{"compound": "bare RuAl(110)", "system": "surface Ru atom (bonded to H, 6 Al and 4 Ru, and to C of the adsorbate; 0.1 Å above the adsorbate-free surface's top heavy atom) beside intact adsorbed HCHO, coverage 1.00 per nm²", "method": "r2SCAN ΔSCF on r2SCAN+rVV10 geometries", "remark": "its lab check passed, but had no case like this", "EB(Ru 3d5/2) − EB(substrate Ru 3d5/2) [eV]": 0.21, "initial-state contribution to the Ru 3d5/2 core-level shift relative to the substrate peak [eV]": 0.26, "final-state contribution to the Ru 3d5/2 core-level shift relative to the substrate peak [eV]": -0.05}